{"formula": "tetragonal KAlF4 (001)/cubic ZrO2 (110)", "xc": "r²SCAN+rVV10 with HSE06 band edges", "valence-band offset (KAlF4 minus ZrO2) [eV]": -3.76, "conduction-band offset (KAlF4 minus ZrO2) [eV]": 0.94}
{"formula": "I4/mmm La2BiO2(101) on P63/mmc BaAgSb(10-12)", "xc": "r²SCAN+rVV10", "minimum interfacial distance [angstrom]": 2.80, "interface dipole potential step ΔV [eV]": -0.25}
{"formula": "a-Ti0.8Be0.2O1.8/4H-SiC heterojunction", "xc": "r²SCAN with hybrid band edges", "remark": "a learned potential made the glass; this method failed a lab check: barrier for electrons", "conduction band offset (barrier for electrons) [eV]": -0.325}
{"formula": "amorphous Al2O3 on 4H-SiC(0001)", "xc": "r²SCAN with hybrid band edges", "remark": "a learned potential made the glass; this method failed its lab check", "valence band offset (barrier for holes) [eV]": 2.96, "IPE threshold [eV]": 4.15}
{"formula": "Pd5B2 contact to Si (111)", "xc": "r²SCAN with HSE06 band edges", "remark": "this method failed its lab check", "n-type barrier height [eV]": 0.64, "p-type barrier height [eV]": 0.47}
{"formula": "orthorhombic SiB3 (100) contacted by cubic Sc3InN (100)", "xc": "r²SCAN+rVV10 with HSE06 band edges", "remark": "this method failed a lab check: a barrier's change between two metals on one substrate", "n-type barrier height [eV]": 0.37, "p-type barrier height [eV]": 1.82}
{"formula": "amorphous SiO2/largely crystalline HfO2 with a layer of Rb-Ta oxide containing 75% Rb and 25% Ta", "xc": "r²SCAN", "remark": "a learned potential made the glass", "shift in threshold voltage [V]": -1.514, "extra thickness [angstrom]": 3.031, "formation energy per cation from the crystalline oxide [eV]": -1.534}
{"formula": "a-Sc0.7Mg0.3O0.82N0.35/1L WS2 heterojunction", "xc": "dielectric-dependent PBE0", "remark": "a learned potential made the glass; this method failed its lab check", "theoretical band gap of the dielectric [eV]": 4.189}
{"formula": "film of hexagonal Ta2GaC (0001) on cubic VTc (111)", "xc": "r²SCAN+rVV10", "work of interfacial separation [J m-2]": 4.68, "minimum interfacial distance [angstrom]": 2.41, "Φ(Ta2GaC) − Φ(VTc) [eV]": 0.80}
{"formula": "F-43m CuBr(110) on P-4m2 InGaP2(100) [zincblende (110)], fit 3", "xc": "r²SCAN+rVV10", "work of separation (WoS) [J m-2]": 0.70, "minimum distance across the interface [angstrom]": 2.14, "interfacial dipole shift [eV]": 0.23}
{"formula": "Si→B substitution at the NiSi(100)/Si(111) junction interface", "case": "1.3×10¹⁴ per cm²", "xc": "r²SCAN", "remark": "a nearly equal site gives another shift; an idealized interface; this method failed its lab check", "ΔSBH for electrons (doped − undoped) [eV]": 0.08}
{"formula": "P63/mmc InSe(0001) on P63/mmc WS2(0001)", "xc": "r²SCAN+rVV10 with HSE06 band edges", "valence-band offset (InSe minus WS2) [eV]": -0.22, "conduction-band offset (InSe minus WS2) [eV]": -0.60}
{"formula": "film of cubic Co2MnAl (110) on cubic AlP (110)", "xc": "r²SCAN+rVV10", "remark": "this method failed a lab check: work of separation", "work of interfacial separation [J m-2]": 2.66}
{"formula": "Pmc21 ScAlN2(010) [wurtzite (10-10)] on Pn-3m Cu2O(110)", "xc": "r²SCAN+rVV10", "work of interfacial separation [J m-2]": 2.20, "minimum interfacial distance [angstrom]": 1.78, "interface dipole potential step ΔV [eV]": -1.07}
{"formula": "Au2Ga on Ga2AsP(110)", "xc": "r²SCAN", "specific interfacial energy [J m-2]": 0.38}
{"formula": "ZrPt3 contact to GaAs (001)", "xc": "r²SCAN with HSE06 band edges", "remark": "this method failed its lab check", "n-type barrier height [eV]": 0.66, "p-type barrier height [eV]": 0.56}
{"formula": "cubic ZnS (110)/cubic BeSe (110)", "xc": "HSE", "valence-band offset (ZnS minus BeSe) [eV]": -0.59}
{"formula": "film of hexagonal Ti2AlN (0001) on cubic Nb3Au (110)", "xc": "r²SCAN+rVV10", "work of interfacial separation [J m-2]": 4.60, "minimum interfacial distance [angstrom]": 2.64, "Φ(Ti2AlN) − Φ(Nb3Au) [eV]": 0.71}
{"formula": "a-Al0.5Ta0.5O1.45N0.36/4H-SiC heterojunction", "xc": "r²SCAN with hybrid band edges", "remark": "a learned potential made the glass; this method failed a lab check: barrier for electrons", "conduction band offset (barrier for electrons) [eV]": 0.011}
{"formula": "TiRh3 contact to 6H-SiC (0001)", "xc": "r²SCAN with HSE06 band edges", "remark": "this method failed its lab check", "n-type barrier height [eV]": 1.18, "p-type barrier height [eV]": 1.73}
{"formula": "amorphous Ga0.6Nb0.4O1.9 on 4H-SiC", "xc": "r²SCAN with hybrid band edges", "remark": "a learned potential made the glass; this method failed a lab check: barrier for electrons", "conduction band offset (barrier for electrons) [eV]": -0.005}
{"formula": "crystalline CuW/a-ZrO2 gate stack, with 2 interfacial O atoms per nm²", "xc": "r²SCAN", "remark": "a learned potential made the glass; this method failed its lab check", "Φ_m,eff [eV]": 4.061}
{"formula": "largely disordered CdHf on amorphous HfO2 with 7 O/nm² between them", "xc": "r²SCAN", "remark": "a learned potential made the glass; this method failed its lab check", "Φ_m,eff [eV]": 3.681}
{"formula": "Ti5Si3 on AlGaSb2(110)", "xc": "r²SCAN", "specific interfacial energy [J m-2]": 1.13}